Calculated properties

Task: estimate the LDA result for In2Mg2Ba (#139) (remark: without LO-TO splitting).
Answer: highest phonon wavenumber at q = 0 (without LO–TO splitting) 230 cm⁻¹

Task: estimate the MACE-MPA-0 (machine-learned potential) result for Mn2CoAl3 (P4/mmm).
Answer: formation enthalpy -0.4 eV/atom

Q: What does r²SCAN give for ordered Ba0.5Ca0.5Ge2S5 (#1)?
A: The formation enthalpy is -0.8 eV/atom.

Q: What does PBEsol give for ordered GaTa0.5Nb0.5O4 (#8)?
A: The polycrystalline transverse sound velocity is 3.281 km/s and the elastic-constant Debye temperature TD is 473.4 K.